DFT results

- ZrRhPdCo [Pmmm, orthorhombic]: PBEsol V/N 14.5 Å³ per atom
- Pb<sub>3</sub>SnMgTe<sub>5</sub> [R3m, rhombohedral]: LDA hole effective mass (harmonic mean over directions) 0.127 m_0
- cobalt platinum nickel silicide (CoPtNiSi3) [Pmm2], -3.6% axial strain in the [100] direction: PBEsol+DMFT largest long-lived d-shell local moment in the paramagnetic state 0.100 Bohr magnetons, largest instantaneous d-electron local moment 1.315 Bohr magnetons, quasiparticle mass renormalisation 1.129
- NaMnSb<sub>2</sub> [P4/nmm, tetragonal]: PBEsol V/N 24.7 Å³ per atom